Simulation summary

* trigonal Ca2Pd6Sn (space group #164), (0001) facet, 11.9 Å slab: LDA work function 5.02 eV